[r²SCAN] RhCo3Pt, (11-20) thin film, about 8 Å thick, with Ni for the outermost Rh: work function Φ = 4.66 eV
[r²SCAN] Ca5LaN4 [C2/m], (010) surface, 7.2 Å film: work function Φ = 2.26 eV
[r2SCAN-L] Sr2CaGa2Ge2 [No. 71], (010) face, 9.2 Å film: work function Φ = 3.32 eV
[LDA] Mn3Sb, (111) thin film, about 9 Å thick, with Rh for the outermost Mn: work function Φ = 4.71 eV
[r²SCAN] Mg3Sc4Rh [P4/mmm], (110) surface, 6.9 Å film: work function Φ = 3.50 eV
[HSE06] Sc2SiS, (11-20) thin film, about 7 Å thick ({110} on the underlying cubic axes), with Y for the outermost Sc: work function Φ = 3.61 eV
[PBEsol] HfZr3N4 [No. 123], (110) face, 4.5 Å film: work function Φ = 2.81 eV
[PBEsol] Zr5C2N3 [No. 139], (110) face, 9.2 Å film: work function Φ = 2.77 eV